## amorphous-phase AlN, one Ar atom, bottleneck site of one supercell, within a ring formed by 6 Al and 6 N atoms, centred 1.91 Å from the closest atom of the undistorted network, shortest contact Ar···Al = 2.25 Å
r2SCAN+rVV10 results
remark: not checked against measurements; a learned potential made the glass; bonds of the glass change; a lower path may be missing; counted from a lower form of the glass
activation energy for diffusion, from the most stable site to the top of the easiest path through the glass: 4.39 eV